DFT results

tetragonal (P42/nmc) ZrO2 with Ga on 12.5% of the cation sites and Ta on 12.5% of the cation sites, stress-free, one quasi-random Zr24Ga4Ta4O64 cell by PBEsol (remark: not checked against measurements) => computed band gap (counting any defect levels) 3.6 eV
O solute at the (11-23)[1-100] symmetrical tilt grain boundary in hcp Ru, solute coverage of one atom per 0.83 nm² by r²SCAN (remark: only its sign was checked against measurements; the host has moments that may be an artifact) => Rice-Wang change in the work of separation per solute atom (negative if embrittling) (solute left where the cleavage finds it) -2.54 eV, change in the work of separation per area (solute left where the cleavage finds it) -0.49 J/m²
ZnInGaO4 [R3m], As on Zn's site, ordered model, charge +1, no free-carrier scattering, 1e20 defects/cm³, 300 K, relaxation-time approximation by PBEsol (partly with r2SCAN force constants) + T-matrix and Boltzmann transport (remark: the same calculation in r2SCAN missed its lab check on dopants that give free carriers; the defect's scattering is probably a little low; the real, disordered material conducts heat much less well; rough, as it relaxed to another structure than r2SCAN's; that move may be an artifact of one k-point) => phonon frequency (below which 50% of the heat is carried) 1.3 THz, phonon mean free path (below which 50% of the heat is carried) 120 nm
amorphous In-Ga-Zn oxide (In:Ga:Zn = 1:3:2), O atom (bonded to 1 In, 1 Ga and 1 Zn; 2.77 Å from the defect) at an O vacancy holding two H (charge +2; as one H on metal and a hydroxyl; the missing O was bonded to 2 Ga and 1 Zn; nearest metals Ga at 1.7 Å, Zn at 1.9 Å, Ga at 2.5 Å, Ga at 3.1 Å and In at 3.5 Å) by LAK on r2SCAN geometries (remark: such values missed their lab check; a learned potential made the glass) => quadrupole coupling C_Q of ¹⁷O 3.45 MHz
vacant O site near the boundary between non-crystalline SiO₂ and non-crystalline InGaZnO₄ (model 2), a-SiO₂ side, 4.4 Å from interface 1, site with 2 Si nearest neighbors, Fermi level at the valence band maximum of a-InGaZnO₄, O₂ molecule reference by r²SCAN (remark: one site in one model; a nearby site is lower; a lower state of another sort isn't counted; not converged with the cell's size; not checked against measurements) => formation energy (charge +2) 3.93 eV
OH-terminated amorphous HfO₂ (6.7 OH nm⁻²), reaction O-[C5H13O2Si]* + MoO2Cl2 → O-MoOCl2(O[C5H13O2Si])* at a full inhibitor layer of trimethoxy(propyl)silane (bound by Si(nPr)(OMe)3 + H* → SiC5H13O2* + CH4O; 2.5 per nm²), cell footprint 1.19 nm² by optB88-vdW//r2SCAN+rVV10 (remark: not checked against measurements; one patch of a glass that a learned potential made) => reaction energy (from the separated reactants to the adsorbed products) -0.31 eV
zincblende SiGe, Si-site Ta (Ta_Si), chemically ordered alloy, total spin moment of 1 μ_B in the 0 charge state and 2 μ_B in the -1 charge state by DD-r2SCAN (remark: such values missed their lab check) => relaxation energy (charge 0, from the geometry of charge -1) 0.03 eV, Huang Rhys factor (charge 0, from the geometry of charge -1) 1.5, effective phonon energy (charge 0, along the 0/-1 configuration coordinate) 20 meV, relaxation energy (charge -1, from the geometry of charge 0) 0.03 eV, Huang Rhys factor (charge -1, from the geometry of charge 0) 1.5, effective phonon energy (charge -1, along the 0/-1 configuration coordinate) 20 meV
the aqueous reaction H2O + Si(OH)3(OSiF(OH)2) → SiF(OH)3 + Si(OH)4, undissociated molecules at 1 mol/L in pure water, no explicit solvent by DLPNO-CCSD(T)/CBS//B3LYP-D4 plus ωB97M-V/SMD solvation (remark: checked against only a few measurements) => Gibbs energy of reaction at 25 °C 3.9 kJ/mol
single Ag atom on freestanding monolayer 1H-MoS₂ with a V_Mo defect by HSE06+rVV10 on r2SCAN+rVV10 geometries (remark: not checked against measurements; leaving the opening costs more) => barrier to pass through the sheet from where it lands 0.02 eV
bixbyite In₂O₃, O-site F (F_O), charge +1, atom: In with 5 O at 2.12 to 2.17 Å and 1 F at 2.29 Å, 2.3 Å from the defect by HSE06 ΔSCF on r2SCAN geometries (remark: such values missed their lab check, which had only other elements) => core-level In 3d binding-energy shift (relative to the same site in the perfect crystal) 0.66 eV, core-level In 3d binding-energy shift (relative to the mean over In's sites in the perfect crystal) 0.62 eV
decomposition of adsorbed CF₂C(O)CC(CF)O to adsorbed CF₂C(O)CCO and adsorbed CF on the Cu(111) surface by optB88-vdW//rev-vdW-DF2 (remark: not checked against measurements) => reaction energy (each species adsorbed separately) 0.05 eV
nitrided SiO2 on the polar faces of 4H-SiC, model's 59 O atoms bonded to two Si in the amorphous SiO2 in a stack by PBEsol on HSE06 geometries (remark: atoms' shifts narrowly missed their lab check; one small model of the interface) => mean initial-state O 1s binding-energy shift (relative to the mean line inside the amorphous SiO2) 0.02 eV, lowest initial-state O 1s binding-energy shift (relative to the mean line inside the amorphous SiO2) -0.30 eV, highest initial-state O 1s binding-energy shift (relative to the mean line inside the amorphous SiO2) 0.35 eV
bare Mo(110) slab, reaction MoO2Cl2 → MoO2Cl* + Cl* at a full inhibitor layer of butylphosphonic acid (bound by BuPO3H2 → PC4H10O3* + ½ H2; 5.9 per nm²), 10 Pa gas pressure, 1.54 nm² cell by transition-state theory on r2SCAN+rVV10 (remark: not checked against measurements; from a constrained structure, not a true saddle; its electronic state is in doubt; the adsorbed precursor is ionized, so this holds only at about one per cell; the final products' energy is unknown; the inhibitors move aside, over an unknown barrier; with estimated vibrations) => log10 of the net rate per site in s⁻¹, ignoring competing reactions (250 °C) -47.7, log10 of the net rate per site in s⁻¹, ignoring competing reactions (400 °C) -37.3, log10 of the net rate per site in s⁻¹, ignoring competing reactions (550 °C) -30.7
the reaction Ni(CH2CHCH2)2* + H* → Ni(CH2CHCH2)* + CH3CHCH2* on Si-terminated NiSi2(111) by RPBE//rev-vdW-DF2 (remark: this method puts whole depositions too far uphill) => reaction energy (each species adsorbed separately) -0.85 eV
Y in place of Zr paired with a vacancy of O at the 180° domain wall on (010) in polar orthorhombic (Pca21) ZrO2, with the tetragonal pattern reversed and the polar layers in register, which is locally Pbca, charge +1, defect at (0, 0, 0) and (-0.25, -0.25, 0.25) of the non-polar parent's cell, 3-fold O site, one defect per 54 Å² of wall, wall moving with oxygen crossing the cation plane by r2SCAN+rVV10 (remark: not checked against measurements) => barrier for the same area of wall without the defect 0.656 eV
OH-terminated amorphous TiO₂ (4.1 OH nm⁻²), tris(acetylacetonato)ruthenium adsorbed, 10 Pa gas pressure, 1.46 nm² cell by transition-state theory on r2SCAN+rVV10 (remark: not checked against measurements; a lower, reacted state exists; one patch of a glass that a learned potential made) => log10 of the equilibrium fractional coverage by the intact molecule, ignoring reactions (250 °C) -2.9
gas-phase dissociation BH(NMe2)2⁺ → B(NMe2)2 + H⁺ by ωB97M-V//ωB97X-D3(BJ) (remark: not checked against measurements) => dissociation energy at 0 K 10.30 eV
OH-covered Cu₂O(100) (5.6 bridging OH per nm²), a model for native Cu oxide, full inhibitor layer of butylphosphonic acid (bound by BuPO3H2 + OH* → PC4H10O3* + H2O), surface cell area 1.43 nm², 5.6 molecules nm⁻² by optB88-vdW//r2SCAN+rVV10 (remark: r2SCAN+rVV10 missed its lab check on layers' densities and losses) => mean reaction energy per molecule -1.18 eV, reaction energy of putting back the most weakly held molecule -1.26 eV
Si dangling bond (backed by two O and one Si) with Sb in place of the Si near the interface of SiO2 on Si(110), a-SiO₂ side of interface 1, d = 1.4 Å by HISS (remark: one site in one model; shallow levels aren't counted) => stable charge across the gap of Si 0.00 e
4H-SiC [#186], C-site Co (Co_C), 4H polytype, Co displaced from the quasi-cubic C site into a vacancy-interstitial-like configuration, q = +1 by r²SCAN => displacement of Co from the lattice site 1.20 Å
OH-terminated amorphous Al₂O₃ (7.2 OH nm⁻²), reaction O-H* + MoO2Cl2 → O-MoO2Cl* + HCl at a full inhibitor layer of butyl(dimethylamino)dimethylsilane (bound by SiMe2(nBu)(NMe2) + H* → SiC6H15* + C2H7N; 2.7 per nm²), cell footprint 1.11 nm² by r2SCAN+rVV10 (remark: one patch of a glass that a learned potential made; the slab has a lower form) => Bader charge of the reacting O atom at the transition state -1.38 e, Bader charge of the reacting H atom at the transition state 0.43 e, Bader charge of the reacting Mo atom at the transition state 2.62 e, Bader charge of the reacting Cl atom at the transition state -0.47 e
bare NiAl (110) substrate, O atom (bonded to Mo, and to Al of the surface) of intact adsorbed MoOCl4, coverage = 1.08/nm2 by r2SCAN ΔSCF on r2SCAN+rVV10 geometries (remark: its lab check passed, but had no case like this; may be in another magnetic state; at best metastable, as a reacted form is lower) => core-level O 1s binding energy (from the Fermi level, calibrated to one measured line) 529.41 eV
a-SiBCN containing 8 at.% H (Si₂₈B₂₄N₅₄C₈H₁₀ cell), reaction B-C + HF → B-F + H-C of one molecule with one B-C bond, single bond of length 1.59 Å chosen for a low saddle-point energy, nearest neighbours 2 N and 1 C for the attacked B, 3 B and 1 Si for the leaving C, angles to the bond at the latter 99°, 116° and 126° by transition-state theory on r2SCAN+rVV10 (remark: not checked against measurements; the glass is a bond-switching model; this glass's gap and easiest reactions may be those of defects; may be several orders of magnitude too high; no tunnelling or back reaction) => log10 of the rate constant in s⁻¹ (once the molecule is beside the bond, 25 °C) -0.7, log10 of the rate per bond in s⁻¹ (in equilibrium with the gas at 1 bar, 25 °C) -0.7
reactant complex of the gas-phase reaction Ru(dmbd)(CO)2 + C6H5OH → RuH(OC6H5)(dmbd)(CO)2, singlet; second reactant: a molecular model of a phenolic hydroxyl; surface modeled: an oxidised carbon mask, or a resist; dmbd: 2,3-dimethylbutadiene by PW6B95-D3(BJ)//ωB97X-D3(BJ) (remark: not checked against measurements) => enthalpy at 298 K relative to the separated reactants -64.1 kJ/mol
Ba-doped rutile TiO₂ with 2 Ba replacing Ti and 2 O vacancies per 8 formula units, lowest arrangement found, stress-free, space group Ima2 by PBEsol (remark: not checked against measurements; the rutile cell is probably only metastable; the rutile cell is partly reconstructed; functionals give different space groups) => lowest zone-center optical phonon (22-atom cell, no LO-TO splitting) 76 cm-1, highest zone-center optical phonon (22-atom cell, no LO-TO splitting) 854 cm-1
Ta₃N₅ [#63], Ta-site Fe (Fe_Ta), substitutional on Wyckoff letter c (multiplicity 4), nitrogen coordination number 6, mean neighbour distance 2.08 Å by HSE06 (remark: a charge may not be stable; less sure for a partly filled d or f shell; this method missed its lab check) => transition level above valence band (-2/-3) 1.98 eV, transition level below conduction band (-2/-3) 0.30 eV
N on S's site beside N on S's site in the same plane in free-standing monolayer 2H-MoS2 by r2SCAN+rVV10 (remark: such values missed their lab check) => transition level above valence band (-1/-2) 2.01 eV, transition level below conduction band (-1/-2) -0.24 eV, transition level relative to the vacuum level (-1/-2) -4.15 eV
electron-impact cracking of IrO(OH) gas to Ir(OH)⁺ + O + 2e⁻ by CCSD(T)//ωB97X-D3(BJ) (remark: not checked against measurements; a large triples correction) => thermochemical threshold energy at 0 K 14.82 eV
neodymium-doped wurtzite GaN (8.33% of cation sites), fully relaxed Ga₄₄Nd₄N₄₈ supercell, one special quasi-random structure by r²SCAN (remark: not checked against measurements) => longitudinal sound speed along c at open circuit 7.40 km/s
complexation reaction [AuBr₃(H₂O)] + Br⁻ ⇌ [AuBr₄]⁻ + H₂O in aqueous solution by PBE0-D3(BJ)/SMD//B3LYP-D4 with 12 explicit outer waters (remark: the same calculation in ωB97M-V/SMD missed its lab check; the method's mean absolute error on like measurements is 2.2 log units) => log10 of the binding constant at 25 °C 6.6
Al(CH₂CHCH₂)I₂ on Al/Co-terminated CoAl(110) by RPBE//rev-vdW-DF2 (remark: the same calculation in rev-vdW-DF2 missed its lab check; an adsorbate has partly split; close to its periodic image, so may depend on the cell's size; some starts fell apart, so it may be short-lived) => adsorption energy (negative if bound) -1.49 eV, formation energy (against Al(s), CH4(g), HI(g) and H2(g)) 0.33 eV
*PF₂ → *PF + *F on the Al/Rh-terminated RhAl(110) facet by harmonic transition-state theory on rev-vdW-DF2 (remark: this method missed its lab check on barriers; the saddle has no imaginary mode on a rigid slab) => log10 of the forward rate constant in s⁻¹ (200 °C) 9.8, log10 of the forward rate constant in s⁻¹ (300 °C) 10.4, log10 of the forward rate constant in s⁻¹ (400 °C) 10.8, log10 of the backward rate constant in s⁻¹ (300 °C, per site at unit coverages) 9.5